{"compound": "aluminium telluride (Al2Te3)", "space_group": "Cc", "method": "a search for surface states (r²SCAN)", "calculated energy range of the band gap covered by surface states [eV]": 0.49, "calculated energy by which filled surface states extend into the bandgap [eV]": 0.00, "calculated extension of empty surface states into the gap from the conduction band edge [eV]": 0.49}
{"compound": "InVO4", "space_group": "Cmcm", "method": "r²SCAN+rVV10", "formation energy per atom [eV per atom]": -2.31}
{"compound": "Mg2ZrN2", "space_group": "P-3m1", "method": "r²SCAN+rVV10", "G [GPa]": 63, "tensile modulus [GPa]": 161}
{"compound": "LiZnSnSbO6", "space_group": "R3", "method": "r²SCAN+rVV10", "tensile modulus [GPa]": 242}